First-principles data

Task: estimate the r2SCAN on HSE06 geometries result for Zr substituting for Y paired with an O vacancy in C-type O3Y2 (charge 0, spin 1/2, on the Y site with 6 O at a mean 2.28 Å, about C1 symmetry, nucleus: Y with 5 O at 2.23 to 2.32 Å, 4.3 Å from the atom with the most spin) (remark: the isotropic part lacks core polarization).
Answer: isotropic HFCC of ⁸⁹Y -38.2 MHz and A_dip(⁸⁹Y) (A∥ = A_iso + 2A_dip) -4.64 MHz